| compound | method | nearest-neighbour distance to Os at the foot of the step [Å] | Bader charge at the step's foot [e] | Hirshfeld local magnetic moment magnitude at the bottom of the step [μ_B] |
|---|---|---|---|---|
| lone Co adatom at a square-microfaceted A step on Os(0001) | r²SCAN+rVV10 | 2.48 | 0.31 | 2.12 |